Within rVV10, orthorhombic CuNCO (Cmcm) is found to have a bulk elastic modulus of 22 GPa.
Within SevenNet-0 (machine-learned potential), orthorhombic Mn5Ni (Amm2) is found to have a bulk elastic modulus of 191 GPa.
Within HSE06, MnWB (P4/mbm) (remark: doubtful) is found to have a bulk elastic modulus of 187 GPa.
tetragonal Sr2Cu2ZnO2Se2 (I4/mmm) was studied in PBEsol, where its bulk elastic modulus equals 82 GPa.
Within r²SCAN, monoclinic PbCdSn2Se4 (P2/m) is found to have a bulk elastic modulus of 56 GPa.
HfV6P4 (P-6m2) (on the lattice of HfCr6P4) was studied in r²SCAN, where its bulk elastic modulus equals 294 GPa.
BaPdAuGa (R3m) (on the lattice of BaPdCuGa) was studied in PBEsol, where its bulk elastic modulus equals 75 GPa.
VNi8 (I4/mmm) was studied in PET-OMat-S (machine-learned potential), where its bulk elastic modulus equals 204 GPa.
Within MACE-MPA-0 (machine-learned potential), In2PbZnCl6 (R-3) is found to have a bulk elastic modulus of 24 GPa.
Within MACE-MPA-0 (machine-learned potential), orthorhombic Ag2SnSe2Te (Cmc21) is found to have a bulk elastic modulus of 37 GPa.
Within PET-MAD-S 1.6 (machine-learned potential), Ti3Ta7 (C2/m) is found to have a bulk elastic modulus of 129 GPa.
Within MACE-MPA-0 (machine-learned potential), orthorhombic VRuPdSi3 (Pmm2) is found to have a bulk elastic modulus of 152 GPa.